DFT results

Within r2SCAN meta-GGA, Mo₄AuC₂As in P6̄m2, #187 (in the Ta₄AuC₂As lattice) is found to have a density of states within about 0.2 eV of the Fermi level of 0.625 states/eV per atom.